Simulation summary

## orthorhombic TiV2Mo3B4 [Amm2]
anisotropic Eliashberg theory in r2SCAN results
superconducting transition temperature from anisotropic Eliashberg theory in r2SCAN, including any correction for spin-orbit coupling: 0.0 K

## tetragonal Si2BAs [I-42d]
hybrid DFT (HSE06) results
theoretical band gap Eg: 0.6 eV

## Sc2S [Pnma]
DFT (r2SCAN) results
average volume per atom: 19 Å³ per atom

## monoclinic Cu3SiO5 [C2/m], temperature: 300
Boltzmann equation in r2SCAN+U results
remark: without scattering by spins
mean phonon thermal conductivity κph at 300 K calculated using r2SCAN with a Hubbard U correction: 4.34 W/(m K)
minimum over directions of the lattice thermal conductivity κl at 300 K from Boltzmann transport using r2SCAN with a Hubbard U correction: 2.59 W/(m K)
κ_lat anisotropy ratio (max/min) at 300 K from BTE calculations using r2SCAN with a Hubbard U correction: 2.70